surface reaction Ir(hfac)(CO)2* -> Ir(CF3C(O)CC(CF3)O)(CO)2* + H* over the (111) facet of Ir precovered with 15.5 Zn per nm², 1.61 nm² cell, hfac: hexafluoroacetylacetonate; rev-vdW-DF2; stretched C-H bond length in the TS geometry (bond breaking): 1.92 Å; rigid-slab imaginary frequency at the first-order saddle point, given as a positive number: 669 cm-1; net adsorbate charge at the transition state from Bader analysis: -1.64 e; ΔZPE‡ (forward): -0.24 eV
the reaction HCOOH* → COOH* + H* on Ru(0001) precovered with 1.3 dmpd per nm², 1.59 nm² cell, dmpd: 2,4-dimethylpentadienyl; rev-vdW-DF2 (remark: the saddle has no imaginary mode on a rigid slab); stretched C-H bond length in the TS geometry (bond breaking): 1.17 Å; net adsorbate charge at the transition state from Bader analysis: -0.53 e; ΔZPE‡ (forward): -0.07 eV
reaction Rh(EtCp)(chd)* + O* → Rh(cyclo[CH2CHCHCHCHCH])(EtCp)* + OH* on Rh(111) precovered with 7.6 O per nm², 1.57 nm² cell, chd: 1,3-cyclohexadiene; rev-vdW-DF2 (remark: the layer has a lower arrangement that the search missed; the search may have missed a lower arrangement of the layer); stretched C-H bond length in the TS geometry (bond breaking): 1.34 Å; forming H-O bond distance at the TS: 1.25 Å; rigid-slab imaginary frequency at the first-order saddle point, given as a positive number: 1251 cm-1; net adsorbate charge at the transition state from Bader analysis: 0.09 e; ΔZPE‡ (forward): -0.15 eV